Task: estimate the r2SCAN result for Tl3GaF6 (Fm-3m).
Answer: cell volume per atom 18.1 Å³/atom